compound	case	functional	remark	result
Ni at the Rh/α-Al2O3 coincidence phase boundary, (111) plane of Rh against the Al-terminated (0001) plane of α-Al2O3	Γ = 1/0.75 atoms/nm², 3:1 interface supercell, twisted by 30°, Al2O3 lattice strained -2.2% and -2.2%	RPBE	not checked against measurements; an idealized interface, with no sites tried inside the Al2O3; the cell's two interfaces act on each other across the thin layer	E_seg at the most favorable segregation site, relative to a substitutional site in bulk Rh (negative if bound) -0.16 eV
interfacial Mg in the Rh(111)/SiO2(0001) coincidence interface (crystalline SiO2, α-quartz structure, O-terminated)	Γ = 1/0.81 atoms/nm², 13:4 interface supercell, twisted by 13.9°, SiO2 lattice strained -1.5% and -1.5%	PBEsol	not checked against measurements; an idealized interface, with no sites tried inside the SiO2; a lower, rearranged form isn't counted	E_seg at the most favorable segregation site, relative to a substitutional site in bulk Rh (negative if bound) -2.21 eV
Si at the coincidence interface of Rh(111) with N-terminated TiN(111)	one solute atom per 1.00 nm², matched at 16:13 surface cells, rotated by 13.9°, TiN strained by -0.4% and -0.4%	r2SCAN	not checked against measurements; an idealized interface, with no sites tried inside the TiN	E_seg at the most favorable segregation site, relative to a substitutional site in bulk Rh (negative if bound) -0.26 eV
cobalt at the Σ7 (321)[-111] symmetric tilt grain boundary in fcc rhodium	solute at the most compressed Rh site of the GB, 1 atom per 0.81 nm²	r2SCAN	this method missed its lab check	E_seg relative to a substitutional site in bulk Rh (negative if bound) -0.07 eV
interfacial Mn in the Rh(111)/Si3N4(0001) coincidence interface (beta polymorph of Si3N4)	Γ = 1/1.56 atoms/nm², 25:3 interface supercell, twisted by 30°, Si3N4 lattice strained 2% and 2%	RPBE	not checked against measurements; an idealized interface, with no sites tried inside the Si3N4	E_seg at the most favorable segregation site, relative to a substitutional site in bulk Rh (negative if bound) -0.25 eV
P at the Rh(111)/TaN(0001) coincidence interface with Ta-terminated WC-type TaN	Γ = 1/1.00 atoms/nm², 16:13 interface supercell, twisted by 13.9°, TaN lattice strained 1.5% and 1.5%	r2SCAN	not checked against measurements; an idealized interface, with no sites tried inside the TaN	E_seg at the most favorable segregation site, relative to a substitutional site in bulk Rh (negative if bound) -0.71 eV
Cl at the coincidence interface of Rh(111) with N-terminated wurtzite AlN(000-1)	one solute atom per 0.75 nm², matched at 4:3 surface cells, rotated by 30°, AlN strained by -0.1% and -0.1%	r2SCAN	not checked against measurements; an idealized interface, with no sites tried inside the AlN	E_seg at the most favorable segregation site, relative to a substitutional site in bulk Rh (negative if bound) -1.66 eV
interfacial Cu in the Rh(111)/bcc-Ta(110) coincidence-lattice supercell	substituting on the most open Rh site, one solute atom per 0.75 nm², matched at 6:5 surface cells, rotated by 19.5°, Ta strained by -0.4% and -2.4%	r2SCAN	not checked against measurements; an idealized interface, with no sites tried inside the Ta	E_seg relative to a substitutional site in bulk Rh (negative if bound) 0.17 eV